DFT results

1. NaNCO (R3m): HSE06 computed widest gap near the Fermi level 6.056 eV, computed gap between filled and empty levels 6.056 eV
2. ordered Ge0.3Si0.7 (P1): PBE lattice constant a 3.931 Å, lattice constant b 5.550 Å, lattice constant c 10.39 Å